r2SCAN+rVV10 gives SiP$_{2}$ [R-3m] a net magnetic moment of 0.0 μB/atom.
r2SCAN gives Li$_{8}$Fe$_{3}$Pd$_{9}$ [P4/mmm] (remark: the magnetic order is undecided) a net magnetic moment of 0.5 μB/atom.